Task: estimate the DD-PBE0 on HSE06 geometries result for C on Al's site next to a vacancy of Al in α-Al2O3 in R-3c (charge 0, spin 1, about C1 symmetry, nucleus: Al with 6 O at 1.81 to 2.05 Å, 4.23 Å from the atom with the most spin) (remark: the ground state is unsure).
Answer: ²⁷Al CQ 5.67 MHz and local spin population from Voronoi analysis -0.007 electrons